Calculated properties

crystal, symmetry, case, theory, remark, specific surface energy [J m⁻²]
orthorhombic Pt₂SnSb(103), "Pmmn, No. 59", -, DFT (r2SCAN), -, 0.9
rhombohedral Ti₂Mo₄CoAl(101̄0), "R3̄m, No. 166", -, DFT (r2SCAN), -, 2.7
trigonal Mg₉W₁₂(OH)₂S₂₄Br₁₆(0001), "P3, No. 143", another cut, DFT (r2SCAN), may be polar, 0.0
LaNi2Rh3, P6/mmm, "(21-32) surface, no spin", DFT (r2SCAN), -, 2.0
trigonal Mn₂Cr₅SbO₁₂(011̄3), "P3̄m1, No. 164", -, r2SCAN+U, may be polar, 1.5
cubic Na₂MgCl₄(311), "Fd3̄m, No. 227", -, r2SCAN+rVV10, perhaps lowered by a distortion, 0.4
orthorhombic Ta₄Nb₃Te₁₄(100), "Ama2, No. 40", -, r2SCAN+rVV10, -, 0.1
orthorhombic HfSnO₄(510), "Pmmm, No. 47", -, DFT (r2SCAN), -, 1.5
monoclinic Pd₅B₂(310), "C2/c, No. 15", -, DFT (r2SCAN), -, 1.6
orthorhombic TiTaFeCoAs₂(031), "Pmn2₁, No. 31", no spin, DFT (r2SCAN), may be polar, 2.3
Mg4W3TeO16, P2, (001) surface, DFT (r2SCAN), -, 1.9
hexagonal ScReC₂(101̄4), "P6₃/mmc, No. 194", -, DFT (r2SCAN), -, 2.6
trigonal YCuTe₂(0001), "P3m1, No. 156", -, r2SCAN+rVV10, may be polar, 0.4
tetragonal BiCu₁₆Ga₈Al₇Te₃₂(201), "P4̄, No. 81", -, DFT (r2SCAN), -, 0.4
tetragonal ScZrRh₂SbTe(110), "P4̄m2, No. 115", -, r2SCAN+rVV10, -, 1.7
Zr2Ni6Rh, C2/m, (20-1) surface, DFT (r2SCAN), -, 2.2
Ba5Ru2O9(O2), C2/c, (130) surface, r2SCAN+rVV10, -, 1.0
trigonal Ca₉As₂Se₆(21̄1̄1), "P3̄1m, No. 162", -, DFT (r2SCAN), -, 0.6
monoclinic La₂PdGe(100), "P2₁/m, No. 11", -, DFT (r2SCAN), -, 0.7
BeGa2O4, R-3, (11-20) surface, DFT (r2SCAN), -, 1.4
orthorhombic CsAlSb₄(101), "Pnma, No. 62", -, DFT (r2SCAN), -, 0.4
CuInTe2, P41212, (201) surface, r2SCAN+rVV10, may be polar, 0.4
Ni20Pt4Ge22BAs, P1, "(01-1) surface, no spin", DFT (r2SCAN), -, 1.4
triclinic Na₄Ag₄GaAl₇O₁₆(011̄), "P1, No. 1", -, DFT (r2SCAN), may be polar, 1.3
fcc Ce(110), -, -, DFT (r2SCAN), -, 1.2
Ti4AlC3, P63/mmc, (10-10) surface, DFT (r2SCAN), -, 2.1
triclinic Mg₈Cu₉Be₄(001), "P1, No. 1", -, DFT (PBEsol), -, 1.0
MnCo2As, Fm-3m, (100) surface, DFT (r2SCAN), -, 1.2
hexagonal HfW₄C₅(101̄1), "P6₃/mmc, No. 194", -, DFT (r2SCAN), -, 3.4
hexagonal Be₃TaN₃(101̄1), "P6̄m2, No. 187", -, DFT (r2SCAN), may be polar, 2.5
cubic Sc₃AsS₃(310), "Pm3̄m, No. 221", -, DFT (r2SCAN), -, 0.8
Cs2KB6O10Br, Cm, (110) surface, DFT (r2SCAN), may be polar, 0.5